{"compound": "Li5BO4", "space_group": "No. 59", "system": "(021) slab", "method": "r2SCAN meta-GGA", "ionization energy [eV]": 3.51}
{"compound": "BaClF5", "space_group": "I4/mcm", "system": "(100) surface", "method": "r2SCAN meta-GGA", "ionization energy [eV]": 6.71}